DFT results

r²SCAN and r²SCAN+rVV10 run on GeI2 (R-3m) finished: ε_∞ = 7.11, ε_ion = 30.5, index of refraction = 2.67, Δn = 0.588, optical reflectivity at photon energies below E_g = 0.207, electronic polarizability α_e = 17.2 Å³ per formula unit
r²SCAN run on La₂Al₂GeS₈ (Cmc2₁, no. 36) finished: square root of the a-axis mean-square displacement of La at 298 K = 0.093 Å, r.m.s. amplitude of vibration of lanthanum parallel to the b axis at 298 K = 0.103 Å, La c-axis RMS displacement at 298 K = 0.105 Å, square root of the a-axis mean-square displacement of Al at 298 K = 0.091 Å, r.m.s. amplitude of vibration of aluminum parallel to the b axis at 298 K = 0.089 Å, Al c-axis RMS displacement at 298 K = 0.101 Å